Calculated properties

Within DFT (LDA), 3R-Ta2CS2 (space group R-3m) is found to have a cell volume per atom of 14.9 Å3/atom.